Computed values

According to r2SCAN, a Sn substitutional on Al in ordered Ga<sub>0.125</sub>Al<sub>0.875</sub>N (space group Cm) (atomically ordered alloy, substitution at the 4b Wyckoff site, 4 neighbouring N atoms, average site–N distance 1.89 Å) (remark: this charge state isn't settled) has a Sn–N nearest-neighbour bond length for charge 0 of 2.10 Å, a displacement of Sn from the lattice site in charge state 0 of 0.15 Å, a Sn–N nearest-neighbour bond length for charge -1 of 2.14 Å and a displacement of Sn from the lattice site in charge state -1 of 0.11 Å.

According to DD-RSH-CAM, a Sn substitutional on Al in ordered Sc<sub>0.125</sub>Al<sub>0.875</sub>N (space group Cm) (chemically ordered alloy, 2a site, 4 N neighbors, mean bond length 1.91 Å) has a Sn–N nearest-neighbour bond length for charge -3 of 2.27 Å and a displacement of Sn from the lattice site in charge state -3 of 0.40 Å.